Simulation summary

1. gaseous CrO2Cl(NH2), name: amidochlorodioxochromium: ωB97M-V//ωB97X-D3(BJ) E(cation//cation) − E(cation//neutral) -0.41 eV, ΔE for anion relaxation from the neutral equilibrium structure -0.63 eV
2. gaseous Ir(acac)3, name: tris(acetylacetonato)iridium: ωB97M-V//ωB97X-D3(BJ) E(cation//cation) − E(cation//neutral) -0.36 eV